Crystal, Case, Method, Remark, Result
fifth intermediate in the aqueous oxidation of the Cd-Te bond of Cd(OH)(H2O)2-TeH (a cluster model of CdTe) by H2O2, "3 further explicit waters, etchant at 1 mol/L, multistep oxidation; at this point: with the bond whole and a new group other than water on the metal after the oxidant has split", B3LYP-D4/C-PCM, -, Cd-Te distance (bond to the leaving group) 2.848 Å
regular Al-O bond near the interface of an amorphous Al₂O₃ film on SnO(001), "0.4 Å into the amorphous Al2O3 from interface 1, total charge 0, reaction: Al-O + H2O → Al-OH + H-O", r²SCAN+rVV10, "one path at one site in one model; may include a change elsewhere in the stack; only H's modes are counted, with one too many at the saddle; not checked against measurements", zero-point correction to the forward barrier (with hydrogen) -0.057 eV; zero-point correction to the forward barrier (with deuterium) -0.040 eV; zero-point correction to the reverse barrier (with hydrogen) -0.045 eV; zero-point correction to the reverse barrier (with deuterium) -0.032 eV; zero-point correction to the reaction energy (with hydrogen) -0.012 eV; zero-point correction to the reaction energy (with deuterium) -0.008 eV
SiH₂Cl₂(a) → SiHCl₂(a) + H(a) on Si-terminated Mo₃Si(110) predosed to a coverage of 8.9 Cl atoms/nm², lateral cell area: 1.35 nm², rev-vdW-DF2, "not checked against measurements; it may split as it lands; the layer rearranges into a higher form than its reference, and a lower one may exist", reaction energy (each species adsorbed separately) 0.79 eV
"GaEt3 adsorbed on fluorinated bixbyite In2O3(111), with 3.4 bridging F per nm²", "molecular adsorption, coverage 0.56 nm⁻²", r²SCAN+rVV10, "at best metastable, as a reacted form is lower in r2SCAN+rVV10", shortest bond from adsorbate Ga to surface O 2.05 Å; largest change in Ga-C bond length on adsorption 0.159 Å
amorphous In-Ga-Zn oxide (In:Ga:Zn = 2:1:3), "Zn atom (bonded to 4 O; 3.84 Å from the defect) at an O vacancy holding one H (charge -1; as H on metal; the missing O was bonded to 3 In and 1 Zn; nearest metals In at 2.0 Å, In at 2.1 Å, Zn at 2.4 Å, Zn at 3.2 Å and Zn at 3.2 Å)", r2SCAN meta-GGA, "not checked against measurements; a learned potential made the glass; it may ionize in a larger cell; metals trap two of the electrons, and in HSE06 such forms are almost never as stable as charge +1; includes a lasting rearrangement of the glass; without the cell's charged background, about 0.2 eV higher per unit of positive charge; with the core hole its sign may differ", initial-state Zn 1s binding-energy shift (relative to its element's mean in the defect-free film) -0.27 eV; initial-state Zn 1s binding-energy shift (relative to the same atom without the defect) -0.09 eV
amorphous Ga-Zn-O with Ga:Zn = 5:1, "O atom (bonded to 3 Ga at 1.82 to 1.98 Å) (the higher in coupling of 2 such), quenched, defect-free, sample ID 6", LAK on r²SCAN geometries, such values missed their lab check; a learned potential made the glass, quadrupole coupling C_Q of ¹⁷O 5.42 MHz
one rhodium atom adsorbed on a 1T-phase HfS₂ monolayer, -, GGA-PBEsol, the same calculation in r2SCAN+rVV10 missed its lab check on metal adatoms, adsorption energy from the free atom (negative if bound) -5.454 eV
amorphous In-Ga-Zn-O (In:Ga:Zn = 1:2:1), "In atom (bonded to 5 O and 1 H; to 6 O without the defect; 1.97 Å from the defect) at an O vacancy holding one H (charge +1; as H on metal; the missing O was bonded to 2 In, 1 Ga and 1 Zn; nearest metals Zn at 2.0 Å, In at 2.2 Å, In at 2.3 Å, Ga at 2.5 Å and In at 3.3 Å)", r2SCAN meta-GGA, "such values missed their lab check, which had only other elements; a learned potential made the glass", quadrupole coupling C_Q of ¹¹⁵In 163 MHz; field-gradient asymmetry η 0.64